First-principles data

2D heterostructure CdPSe3/WTeSe
functional: r2SCAN+rVV10 with HSE06 band edges
remark: this method failed a lab check: barrier for holes
valence band discontinuity ΔEv (positive if higher in WTeSe): 0.842 eV

HfSSe on ZrSe2
functional: r2SCAN+rVV10 with HSE06 band edges
remark: this method failed a lab check: barrier for holes
valence band discontinuity ΔEv (positive if higher in ZrSe2): 0.220 eV

2D heterostructure ZrSe2/MoxW1−xS2 (x = 0.25)
functional: r2SCAN+rVV10 with HSE06 band edges
remark: this method failed a lab check: barrier for holes
valence band discontinuity ΔEv (positive if higher in Mo0.25W0.75S2): 0.0160 eV

2D heterostructure YOI/Bi2Te2S
functional: r2SCAN+rVV10 with HSE06 band edges
remark: this method failed a lab check: barrier for holes
valence band discontinuity ΔEv (positive if higher in Bi2Te2S): 1.23 eV